Calculated properties

crystal	space group	case	functional	remark	result
aqueous cleavage of the Ge-Ge bond of GeH-Ge at a corner of a ten-atom germanium cage capped with H, as on a (111) face (a cluster model of germanium), by OH⁻	-	microsolvated by 3 additional H2O, c(etchant) = 1 mol/L, direct path without an adduct	PBE0-D3(BJ)/SMD//B3LYP-D4	this method missed its lab check; the change with temperature is unreliable; ωB97M-V's barriers for Ge and SiGe are far above those from measured etch rates	log10(k_Eyring/s⁻¹) per bond at 80 °C with 1 mol/L etchant -7.0
a bilayer of WSiGeN4 (N-Si-N-W-N-Ge-N from the bottom) on WSiGeN4 (N-Ge-N-W-N-Si-N from the bottom) in AbBcBbA CbBaBbC stacking	-	sites lettered from the bottom, anions in capitals	rev-vdW-DF2	not checked against measurements	stacking energy relative to AbBcBbA BaAcAaB 49.08 meV per unit cell; interlayer spacing d (between the facing atomic planes) 3.135 Å; frequency of the shearing vibration between rigid layers 7.0 cm^-1; rigid-layer breathing mode frequency 23.8 cm^-1
H-terminated Si0.5Ge0.5(100)-(2×1) (one H per dimer atom)	-	recoil ejection of GeH from the surface, kick 50° from the outward normal at a random open azimuth to the group GeH as a whole, which has 2 Ge-Ge and 1 Ge-Si bonds to the surface and whose Ge lies 1.45 Å below the highest atom, 1.22 nm² cell at 0 K, one trajectory after a recoil of 9.039 eV	r²SCAN molecular dynamics	-	Δr_max of the slab atoms as the ejected GeH comes clear 1.24 Å
formation of cyclo[CCCH2CH2CCCH2CH]* and H* from cyclo[CCCH2CH2CCHCH2CH]* on the Ir(100) facet	-	-	harmonic transition-state theory on rev-vdW-DF2	this method missed its lab check on barriers	log10 of the forward rate coefficient in s⁻¹ at 200 °C 12.2; log10 of the forward rate coefficient in s⁻¹ at 300 °C 12.4; log10 of the forward rate coefficient in s⁻¹ at 400 °C 12.5; log10(k_rev/s⁻¹) at 300 °C, per site at unit coverages 6.3
pristine Si(100) in the p(2×2) asymmetric-dimer structure	-	one impact of a neutral 25 eV Ne atom, normal impact on a slab at 0 K, aimed 0.1 Å away from the topmost Si, with a top Si atom 0.10 Å off the incident axis and another Si, 1.4 Å deep, 1.82 Å off it, signed depth from the topmost host atom, negative outward	r²SCAN molecular dynamics	one trajectory, not a mean	slab kinetic energy at 0.8 fs 0.00 eV; slab kinetic energy at 5.1 fs 0.00 eV; slab kinetic energy at 9.3 fs 0.02 eV; slab kinetic energy at 13.8 fs 0.53 eV; slab kinetic energy at 17.1 fs 5.65 eV; slab kinetic energy at 29.6 fs 21.73 eV
reaction Hf(cyclo[CCHCHCHCH])Cp(NH)* → Hf(cyclo[CCHCHCHCH])(NH)* + (Cp)* on Hf/N-terminated HfN(100)	-	-	rev-vdW-DF2	-	Hf-C separation at the saddle point for the dissociating bond 3.16 Å; ν_imag of the transition state (magnitude, slab frozen) 125 cm^-1; net Bader charge of the adsorbate at the transition state -1.39 e; ΔZPE‡ (forward) -0.05 eV
Pt(CH3)(CO)2(a) → Pt(CH3)(CO)(a) + CO(a) on the platinum (111) surface	-	-	harmonic transition-state theory on rev-vdW-DF2	this method missed its lab check on barriers	log10(k_rev/s⁻¹) at 300 °C, per site at unit coverages 8.6
ruthenium(0001) carrying a quarter monolayer of oxygen in hcp hollows, (2×2)	-	band of the up-and-down vibration of H bonded to three Ru (one mode per cell) at the reacting site after the step Pt(MeCp)Me3 → C9H15Pt* + H* (Pt(MeCp)Me3 dissociates at a C-H bond of the ring's methyl), in-plane cell area of 1.0 nm²	PBEsol	such values missed their lab check in r2SCAN+rVV10; the product may have lower forms	ν̃_harm 1197 cm^-1
clean m-ZrO2(-111)	-	ligand transfer O* + BF3 → O-BF2* + F*, which hands F to a top Zr atom (originally bonded to 6 O), surface area of 1.33 nm² per cell	rev-vdW-DF2//r²SCAN+rVV10	not checked against measurements; the ligand ends on another atom	energy of reaction, separated reactants to product -1.89 eV; reaction energy relative to the separated reactants, at the most favorable site found -1.95 eV
amorphous In-Ga-O with In:Ga = 1:2	-	Ga atom (bonded to 5 O at 1.87 to 1.98 Å) (the higher in coupling of 2 such), pristine structure from quench run 7	r²SCAN with semicore states	such values missed their lab check; a learned potential made the glass	C_Q (e²qQ/h) of ⁷¹Ga 13.5 MHz
planar-constrained layered hexagonal phase of AlN with 4.17% of the cations replaced by Si and 4.17% of the anions by C	-	no applied stress, one SQS realization with cell contents Al46Si2C2N46	r²SCAN+rVV10	not checked against measurements	ΔE vs. wurtzite (B4) 244.9 meV per formula unit
reaction Zr(C2H5)Cp2Cl* → ZrCp2Cl* + C2H5* on Al-terminated D023-ZrAl3(110)	-	-	harmonic transition-state theory on optB88-vdW//rev-vdW-DF2	the same calculation in rev-vdW-DF2 missed its lab check on barriers	log10 of the forward rate coefficient in s⁻¹ at 200 °C 8.7; log10 of the forward rate coefficient in s⁻¹ at 300 °C 9.3; log10 of the forward rate coefficient in s⁻¹ at 400 °C 9.8; log10(k_rev/s⁻¹) at 300 °C, per site at unit coverages 2.6
Hf on 1L 1T-HfS2 (one adsorbed atom)	-	-	r²SCAN+rVV10	may depend on the cell and k-mesh	nearest S neighbor distance at the minimum-energy binding site 2.39 Å; vertical distance above the outermost atom of the clean surface, at the minimum-energy site 0.97 Å; atoms-in-molecules (AIM) charge at the lowest-energy site 1.49 e; absolute value of the Hirshfeld-projected spin moment on the adatom, most stable site 0.89 μB
the aqueous cleavage of the Ge-O bond of Ge(GeH3)(OH)2-OGeH3 (a cluster model of germanium's native oxide) by H2O2 (keeping its O-O bond)	-	3 further explicit waters, etchant at 1 mol/L, an alternative to the lowest path found, associative path	LC-ωPBE-D3(BJ)/SMD//B3LYP-D4	this method missed its lab check	Gibbs free energy barrier at 25 °C (largest rise from the reactants or any preceding minimum) 88.8 kJ/mol
reaction WOF4(AsH3)(g) + e⁻ → WF4(AsH3)⁻(g, weakly bound fragment complex) + O(g)	-	-	CCSD(T)//ωB97X-D3(BJ)	not checked against measurements; some of this molecule's thresholds have a large triples correction	thermochemical onset at 0 K 5.28 eV
Mo(C6H6)(CO)3 adsorbed on Mo(110) precovered with 9.1 O per nm²	-	1.75 nm² cell	RPBE//rev-vdW-DF2	the same calculation in rev-vdW-DF2 missed its lab check on clean surfaces	chemisorption or physisorption energy (negative if bound) -1.64 eV
hydrogen interstitial defect in a-In-Zn-O, In/Zn = 2/1	-	number of atoms: 168, sample index: 5	HSE06 + transition-state theory with r²SCAN prefactors	a learned potential made the glass; the activation energy is too high, to judge by measurements	log₁₀ Dq (cm² s⁻¹), q = +1, at 100 °C -18.8; log₁₀ Dq (cm² s⁻¹), q = +1, at 200 °C -15.0; log₁₀ Dq (cm² s⁻¹), q = +1, at 300 °C -12.6; log₁₀ Dq (cm² s⁻¹), q = +1, at 400 °C -10.8
amorphous Ga-Zn-O with Ga:Zn = 2:1	-	H atom (neighbours Zn at 1.69 Å (which has 3 O), Ga at 1.75 Å (4 O); nearest O at 2.48 and 2.64 Å) at an O vacancy holding one H (charge -1; as H on metal; the missing O was bonded to 2 Ga and 2 Zn; nearest metals Ga at 1.8 Å, Zn at 2.1 Å, Zn at 2.1 Å, Ga at 2.4 Å and Ga at 3.3 Å)	LAK on r²SCAN geometries	such values missed their lab check, which had only other elements; a learned potential made the glass; metals trap two of the electrons; includes a lasting rearrangement of the glass	C_Q (e²qQ/h) of ²H 0.072 MHz; electric field gradient asymmetry parameter 0.23
rutile TiO2	P42/mnm, #136	point defect Cr_Ti, total magnetic moment 2 μB for q = 0 and 3 μB for q = -1	r²SCAN + one-dimensional multiphonon theory with HSE06 coupling	depends on the cell's size; depends on where the coupling is taken; such values missed their lab check badly, and real capture can be far faster	σn (direct multiphonon, 300 K, q = 0) 4.3e-17 cm²
monoclinic (P21/c) HfO2 with Y on 6.25% of the cation sites and W on 3.12% of the cation sites	-	stress-free, one quasi-random Hf29Y2WO64 cell	PBEsol	not checked against measurements	smallest of the three pseudocubic lattice parameters 5.110 Å; intermediate edge length of the pseudocubic cell 5.188 Å; largest of the three pseudocubic cell lengths 5.281 Å
reduced-density amorphous InGaZnO4 (ρ = 5.24 g cm⁻³)	-	O atom (bonded to 1 In, 1 Ga and 1 Zn; 3.35 Å from the defect) at an O vacancy with one H 2.5 Å away (charge -1; as H on metal; the missing O was bonded to 2 In and 2 Zn; the metals nearest to the vacant site are In at 1.7 Å, Zn at 1.8 Å, In at 2.1 Å, Zn at 2.3 Å and Ga at 3.4 Å)	LAK on r²SCAN geometries	such values missed their lab check; a learned potential made the glass; it may ionize in a larger cell; metals trap two of the electrons, and in HSE06 such forms are almost never as stable as charge +1; the sign means little, as η is near 1	¹⁷O quadrupole coupling constant (C_Q) -3.04 MHz
reaction Rh(Me-amd)(CO)2* → Rh(CO)2* + Me-amd* on Rh(111) precovered with 23.5 B per nm²	-	1.57 nm² cell, Me-amd: N,N'-dimethylacetamidinate	rev-vdW-DF2	this method missed its lab check on clean surfaces' barriers; the layer has a lower arrangement that the search missed; the surface itself rearranges; the search may have missed a lower arrangement of the layer; DFT didn't follow the whole path; it binds differently on the clean surface	change in apparent activation energy relative to the clean surface, both measured from the gas phase 0.98 eV
gas-phase reaction InCl3 + H2O2 → In(OOH)Cl2 + HCl	-	-	ωB97X-D3(BJ)	-	In-O distance (new bond, first product) 2.02 Å; Mayer bond order of the first product's new indium–oxygen bond 1.03; In Hirshfeld charge (first product) 0.70 e; H–Cl internuclear separation for the new bond in the second-listed product 1.28 Å; MBO of the newly formed H–Cl bond in product 2 0.99
Au(111) (clean surface)	-	ordered monolayer of the amine C8H19N (R-NH2 → RNH2*, R = octyl)	BEEF-vdW on rev-vdW-DF2 geometries	this kind of calculation missed its lab check; without the herringbone reconstruction; at one density or more, not every molecule is bonded to the surface	surface coverage that minimizes the energy per molecule (out of 3.92, 4.58 and 5.49) 4.58 molecules/nm²